tetragonal SrMnGa$_{2}$Ge (No. 123) by DFT (r2SCAN) → electrons per atom (filled shells, Mn 3d) 5.9, band centre from the Fermi level (filled shells, Mn 3d) -2.81 eV, electrons per atom (filled shells, Ga 4s) 1.4, band centre from the Fermi level (filled shells, Ga 4s) -6.43 eV, electrons per atom (filled shells, Ga 4p) 2.2, band centre from the Fermi level (filled shells, Ga 4p) -2.89 eV